Relaxed structures from a DFT study of Os on Si's site in SiC (P63mc); 4H polytype, on the Si site with 4 C at 1.89 to 1.90 Å

They can include metastable forms, forms that only their symmetry keeps from distorting, and reference structures, such as a clean host or a free molecule. Many lattices were held, and may come from another functional. Learned potentials proposed many of the starting structures, and made any amorphous part.

A supercell with the defect (80 C, 1 Os and 79 Si atoms), relaxed in r2SCAN:
160
Lattice="-6.1558 10.6622 0 7.6948 -2.6655 -10.0772 -12.3116 -5.3311 0" pbc="T T T"
Si 0 -5.334 -10.074
Si -1.539 -2.666 -10.075
Si 1.538 -2.668 -10.075
Si -3.079 0.001 -10.073
Si 0 0 -10.075
Si 3.078 -0.002 -10.076
Si 1.542 2.665 -10.076
C -6.158 -5.332 -8.189
C -3.089 -5.321 -8.192
C -7.7 -2.684 -8.19
C -4.613 -2.681 -8.192
C -1.539 -2.666 -8.187
C 1.538 -2.666 -8.187
C 4.614 -2.662 -8.189
C -6.157 -0.097 -8.226
C -9.235 -0.001 -8.188
C -3.075 -0.001 -8.185
C 0.001 0 -8.186
C 3.075 -0.005 -8.188
C -10.792 2.669 -8.192
C -7.778 2.714 -8.227
C -4.529 2.715 -8.227
C -1.516 2.671 -8.19
C 1.545 2.665 -8.188
C -6.156 5.334 -8.186
C -3.064 5.347 -8.19
C 0.002 5.333 -8.19
Si -4.622 -6.218 -7.558
Si -6.157 -3.558 -7.557
Si -3.078 -3.554 -7.556
Si -0.001 -3.551 -7.556
Si -7.712 -0.915 -7.553
Si -4.602 -0.912 -7.552
Si -1.537 -0.89 -7.557
Si 1.538 -0.89 -7.557
Si 4.615 -0.888 -7.558
Si -9.266 1.776 -7.554
Os -6.154 1.778 -7.555
Si -3.045 1.777 -7.555
Si 0.01 1.777 -7.557
Si 3.076 1.769 -7.558
Si -1.534 4.446 -7.557
Si 1.538 4.442 -7.558
Si -7.707 4.468 -7.553
Si -4.602 4.47 -7.554
Si -3.076 7.116 -7.557
Si -0.009 7.11 -7.559
C -7.696 -6.219 -5.664
C -9.234 -3.556 -5.663
C -6.156 -3.554 -5.663
C -3.079 -3.554 -5.662
C -10.772 -0.888 -5.665
C -7.696 -0.892 -5.66
C -4.618 -0.89 -5.661
C -1.541 -0.889 -5.663
C 1.537 -0.889 -5.663
C -12.313 1.778 -5.664
C -9.237 1.779 -5.661
C -3.074 1.78 -5.661
C 0.002 1.778 -5.663
C -10.774 4.443 -5.663
C -7.698 4.444 -5.66
C -4.615 4.444 -5.662
C -1.538 4.444 -5.663
C -6.158 7.107 -5.662
C -3.079 7.11 -5.663
C -6.157 1.775 -5.536
Si -6.156 -5.331 -5.041
Si -7.695 -2.668 -5.038
Si -4.617 -2.665 -5.038
Si -1.539 -2.666 -5.039
Si -9.232 0 -5.037
Si -6.157 -0.011 -5.016
Si -3.079 0.001 -5.038
Si -0.002 0 -5.041
Si 3.077 -0.001 -5.041
Si -10.774 2.666 -5.039
Si -7.704 2.671 -5.016
Si -4.607 2.671 -5.017
Si -1.536 2.667 -5.038
Si 1.541 2.667 -5.041
Si -9.234 5.332 -5.038
Si -6.156 5.329 -5.038
Si -3.077 5.332 -5.04
Si 0.003 5.332 -5.041
Si -4.619 7.996 -5.04
Si -1.539 7.997 -5.041
C -9.235 -5.332 -3.153
C -10.771 -2.664 -3.154
C -4.617 -2.665 -3.152
C -12.308 -0.001 -3.154
C -3.079 0 -3.15
C -0.003 -0.002 -3.154
C -13.851 2.664 -3.153
C -12.31 5.331 -3.152
C -9.232 5.33 -3.15
C -3.078 5.329 -3.153
C -7.695 7.996 -3.15
C -4.618 7.995 -3.152
C -7.695 -2.667 -3.15
C -9.233 0 -3.148
C -6.157 -0.011 -3.129
C -10.773 2.665 -3.15
C -7.703 2.669 -3.13
C -4.608 2.669 -3.13
C -1.537 2.666 -3.15
C -6.155 5.329 -3.149
Si -10.778 -4.441 -2.53
Si -7.694 -4.442 -2.524
Si -12.31 -1.778 -2.521
Si -9.232 -1.778 -2.519
Si -6.155 -1.783 -2.51
Si -3.077 -1.777 -2.52
Si -13.849 0.882 -2.529
Si -10.771 0.888 -2.519
Si -7.695 0.887 -2.513
Si -4.617 0.887 -2.514
Si -1.539 0.889 -2.52
Si -15.392 3.551 -2.525
Si -12.31 3.552 -2.524
Si -9.237 3.556 -2.51
Si -6.155 3.554 -2.514
Si -3.073 3.555 -2.512
Si -10.767 6.223 -2.527
Si -7.693 6.219 -2.52
Si -4.615 6.218 -2.52
Si -6.155 8.884 -2.52
C -10.785 -4.436 -0.641
C -12.311 -1.778 -0.628
C -9.232 -1.778 -0.623
C -6.155 -1.782 -0.617
C -13.85 0.873 -0.64
C -10.772 0.889 -0.623
C -7.695 0.887 -0.619
C -4.617 0.887 -0.62
C -1.541 0.889 -0.626
C -15.39 3.552 -0.631
C -12.31 3.552 -0.63
C -9.236 3.556 -0.616
C -6.155 3.554 -0.619
C -3.076 3.552 -0.619
C -13.849 6.22 -0.63
C -10.758 6.228 -0.638
C -7.69 6.22 -0.625
C -4.614 6.219 -0.624
C -9.23 8.888 -0.625
C -6.153 8.885 -0.625
Si -10.774 -2.664 -0.004
Si -12.31 -0.004 -0.004
Si -3.079 0.001 0
Si -0.004 0.001 -0.004
Si -13.851 2.65 -0.032
Si -16.927 2.665 0
Si -1.538 2.665 0
Si -15.402 5.337 -0.032
Si -12.297 5.338 -0.031
Si -9.228 5.333 0
Si -3.078 5.326 -0.001
Si -10.767 7.999 -0.001
Si -7.693 7.997 -0.001
